With r²SCAN, we obtain for La5Cu4P4O4Cl2 in I4/mmm a density of 5.94 g/cm³, an energy above competing phases of 2 meV/atom, a cohesive energy of 5.48 eV/atom and a states at Fermi level of 0.22 per eV per atom. Calculations on TiBi2O5 in #36 with r²SCAN yield a density of 7.30 g/cm³, an energy above competing phases of 13 meV/atom and a cohesive energy of 5.00 eV/atom. With the Bethe-Salpeter equation (on r2SCAN's bands), we obtain for CuCsO2 in #63 a binding energy of the lowest singlet exciton by the Bethe-Salpeter equation of 1.960 eV, a height of the first bright exciton above the lowest singlet of 1389 meV, a separation of the lowest singlet from the first that isn't dark of 689 meV, a total oscillator strength of the first bright exciton of 7.33 per nm³, a best-polarised oscillator strength of the first bright exciton of 22.0 per nm³ and a height of the lowest singlet exciton above the lowest triplet of 599.5 meV. Calculations on Hf4CN3 in #166 with r2SCAN, from the optical spectrum yield a plasma energy of the free electrons of 7.37 eV. With PET-OMat, Reuss's bound at 300 K (on a structure that the potential relaxed and DFT didn't), we obtain for OsPrC2 in #38 a Reuss bulk modulus at 300 K by a learned potential of 120 GPa. With r2SCAN+rVV10, from the Fermi surface, we obtain for ReWTe2 in #6 a mean plasma frequency of 1.73 eV. With r2SCAN, for the best-conducting or the mean polarisation, we obtain for Ni2LuCaAs2 in #194 an energy of the lowest plasmon for the best-conducting or the mean polarisation of 15.92 eV. With r²SCAN, we obtain for PdAg2Cl6 in #148 an electron mass in the lightest direction of 1.78 mₑ, an electron mass in the heaviest direction of 2.081 mₑ, a density-of-states mass of the electrons of 6.576 mₑ, an electrons' distance to the next band at their edge of 0.36 eV, a hole mass in the lightest direction of 3.077 mₑ and a hole mass in the heaviest direction of 11.74 mₑ. With r²SCAN, we obtain for PbAuSb in #186 a resistivity at 300 K of 62.8 μΩ cm. With r²SCAN, we obtain for TcAlB in Cmcm a volume of 11.1 Å³/atom. Calculations on PtMgAs in #216 (wavelength: 633, thickness: 10) with PBEsol, from the optical spectrum yield a plasma energy of the free electrons of 5.83 eV. With r2SCAN+rVV10, we obtain for BeNaAs in #187 a density of 3.15 g/cm³, an energy above competing phases of 25 meV/atom and a cohesive energy of 3.19 eV/atom. In the lab, BeNaAs (Ni2In type, P63/mmc) shows a density of 3.16 g/cm³ (directly measured density). With r2SCAN+rVV10, we obtain for SiH2 in #63 a magnetic moment of 0.00 μB/atom. With r2SCAN+rVV10, we obtain for AuCsF3 in #139 a density of 6.54 g/cm³, an energy above competing phases of 50 meV/atom and a cohesive energy of 3.38 eV/atom. Calculations on Ti5Mo9P7 in P-6 with GGA-PBEsol yield a density of 7.27 g/cm³ and a states at Fermi level of 0.91 per eV per atom. Calculations on Hf3Lu2Ca3O12 in #230 with r²SCAN yield a density of 6.92 g/cm³, an energy above competing phases of 146 meV/atom and a cohesive energy of 6.96 eV/atom. With r²SCAN, we obtain for Rh3Hf in #221 a magnetic moment of 0.00 μB/atom. Calculations on Zn2PdNb in #225 with r²SCAN yield a magnetic moment of 0.00 μB/atom. Calculations on hexagonal antiperovskite Ba3NaN with r2SCAN+rVV10 yield a width of the hyperbolic range of photon energy of 0.00 eV, a chroma C* of 17, a lightness L* of 60, a redness a* of 16, a yellowness b* of 6 and a least plasma energy over polarisations of 2.38 eV. Calculations on Sn2SeS in P21/m with rev-vdW-DF2 yield a calculated least direct gap of 0.86 eV. With r2SCAN+D4, we obtain for AlTeBr3Cl4 in P-3 a calculated band gap of 2.79 eV. Calculations on Li7Hg in Pm-3 with GGA-PBEsol yield a density of 2.83 g/cm³ and a states at Fermi level of 0.37 per eV per atom. With r²SCAN, we obtain for CuCaP in #194 a density of 4.07 g/cm³, an energy above competing phases of -131 meV/atom and a cohesive energy of 4.12 eV/atom. With r²SCAN, we obtain for Rb2PoO3 in #14 (temperature: 300) a lattice thermal conductivity in its best direction at 300 K by the Boltzmann equation in r2SCAN of 1.06 W/(m K), a mean lattice thermal conductivity with one isotope of each element at 300 K by the Boltzmann equation in r2SCAN of 0.94 W/(m K), a share of the heat-carrying phonons' scattering that is by four-phonon collisions at 300 K by the Boltzmann equation in r2SCAN of 13 %, a free path beyond which half of the heat is carried at 300 K by the Boltzmann equation in r2SCAN of 14.3 nm, a lattice thermal conductivity along a at 300 K by the Boltzmann equation in r2SCAN of 0.82 W/(m K) and a lattice thermal conductivity along b at 300 K by the Boltzmann equation in r2SCAN of 1.00 W/(m K).